Computed values

When LuO6Sc3 in Pcca is calculated with DFT (r2SCAN), the density ρ is 5.44 g cm⁻³, the E_hull (compound itself excluded from the hull) is 11 meV atom⁻¹ and the cohesion energy is 7.19 eV per atom.